Calculated properties

With a mean-field microkinetic model on optB88-vdW//rev-vdW-DF2 (worse than guessing on published processes), we obtain for two-step thermal ALD cycle (Ni(EtCp)2 / Al(C2H5)3) depositing Ni2Al3 on Al-terminated Ni2Al3(10-11) (doses: 10 Pa for 2 s then 100 Pa for 10 s, with 5 s purges) (remark: this model missed its lab check; the model has no sink for the precursor's carbon, so any that stays limits growth; no growth of Ni2Al3, with solid C favoured; that may be false, as this functional puts deposition too far uphill) a net growth per cycle (GPC) of Al at 100 °C of 0.0064 atoms/nm² and a net growth per cycle (GPC) of Ni at 100 °C of 0.00 atoms/nm².

Calculations on thermal ALD, film: Al3Sc, starting surface: Al3Sc(111), mixed Al/Sc termination, pulse sequence: ScBr3, AlH(CH3)2 (doses: 10 Pa for 2 s then 100 Pa for 10 s, with 5 s purges) with a mean-field microkinetic model on optB88-vdW//rev-vdW-DF2 (worse than guessing on published processes) (remark: this model missed its lab check; saturation is unsure, as dense layers rebuild the surface; the cycles deposit an excess of the co-reactant's metal, with solid C favoured; the co-reactant alone keeps depositing its own metal; not yet steady) yield a net growth per cycle (GPC) of Al at 200 °C of 780 atoms/nm², a net growth per cycle (GPC) of Sc at 200 °C of 0.0070 atoms/nm², a net growth per cycle (GPC) of Al at 400 °C of 35 atoms/nm² and a net growth per cycle (GPC) of Sc at 400 °C of 0.00 atoms/nm².

Calculations on thermal ALD of CuAl2 on Al/Cu-terminated θ-CuAl2(101) from Cu(dmap)2, then AlCl3, then H2 (doses: 10 Pa for 2 s then 100 Pa for 10 s then 100 Pa for 10 s, with 5 s purges, dmap: 1-dimethylamino-2-propoxide) with a mean-field microkinetic model on rev-vdW-DF2 (worse than guessing on published processes) (remark: this model missed its lab check; the precursor already loosens a ligand as it lands; the model has no sink for the precursor's carbon, so any that stays limits growth; saturation is unsure, as dense layers rebuild the surface; no growth of CuAl2; that may be false, as this functional puts deposition too far uphill; not yet steady) yield a net growth per cycle (GPC) of Al at 200 °C of 0.00 atoms/nm², a net growth per cycle (GPC) of Cu at 200 °C of 0.12 atoms/nm², a net growth per cycle (GPC) of Al at 300 °C of 0.00 atoms/nm² and a net growth per cycle (GPC) of Cu at 300 °C of 0.038 atoms/nm².

With a mean-field microkinetic model on r²SCAN+rVV10//rev-vdW-DF2 (worse than guessing on published processes), we obtain for thermal ALD of CuAl on Al/Cu-terminated η2-CuAl(001) (axes b < c < a) from Cu(dmap)2, then Al(CH3)3 (doses: 10 Pa for 2 s then 100 Pa for 10 s, with 5 s purges, dmap: 1-dimethylamino-2-propoxide) (remark: this model missed its lab check; growth from the precursor alone may be false; the precursor already loosens a ligand as it lands; the model has no sink for the precursor's carbon, so any that stays limits growth; saturation is unsure, as dense layers rebuild the surface; no growth of CuAl; that may be false, as this functional puts deposition too far uphill) a net growth per cycle (GPC) of Al at 100 °C of 0.00 atoms/nm² and a net growth per cycle (GPC) of Cu at 100 °C of 0.00 atoms/nm².

Calculations on thermal ALD of ZrAl3 on Al-terminated D023-ZrAl3(110) from ZrI4, then Al(CH3)3 (doses: 10 Pa for 2 s then 100 Pa for 10 s, with 5 s purges) with a mean-field microkinetic model on rev-vdW-DF2 (worse than guessing on published processes) (remark: this model missed its lab check; saturation is unsure, as dense layers rebuild the surface; the cycles deposit an excess of the co-reactant's metal, with solid C favoured; the co-reactant alone keeps depositing its own metal) yield a net growth per cycle (GPC) of Al at 400 °C of 3.9 atoms/nm² and a net growth per cycle (GPC) of Zr at 400 °C of 0.00 atoms/nm².

Calculations on a thermal ALD recipe for NiAl that doses NiCl2 and then AlH3(N(CH3)3) onto the Al-terminated NiAl(100) substrate (doses: 10 Pa for 2 s then 100 Pa for 10 s, with 5 s purges) with a mean-field microkinetic model on rev-vdW-DF2 (worse than guessing on published processes) (remark: this model missed its lab check; growth may be false or begin too cold, as the functionals may put it too far downhill; growth from the precursor alone may be false; saturation is unsure, as dense layers rebuild the surface; by-products leave only because the model's crowding weakens their binding; the cycles deposit an excess of the co-reactant's metal, off the film's composition; the amount may depend on the film's assumed reach; the co-reactant alone keeps depositing its own metal; growth may be false, as a reactant would probably just condense) yield a net growth per cycle (GPC) of Al at 100 °C of 600 atoms/nm², a net growth per cycle (GPC) of Ni at 100 °C of 23 atoms/nm², a net growth per cycle (GPC) of Al at 200 °C of 290000 atoms/nm² and a net growth per cycle (GPC) of Ni at 200 °C of 28 atoms/nm².

Calculations on thermal ALD of Al3Ti on Al-terminated Al3Ti(110) from Ti(C6H6)2, then Al(CH3)3 (doses: 10 Pa for 2 s then 100 Pa for 10 s, with 5 s purges) with a mean-field microkinetic model on rev-vdW-DF2 (worse than guessing on published processes) (remark: this model missed its lab check; the model has no sink for the precursor's carbon, so any that stays limits growth; saturation is unsure, as dense layers rebuild the surface; the cycles deposit an excess of the co-reactant's metal, with solid C favoured; the co-reactant alone keeps depositing its own metal; not yet steady) yield a net growth per cycle (GPC) of Al at 400 °C of 1.8 atoms/nm².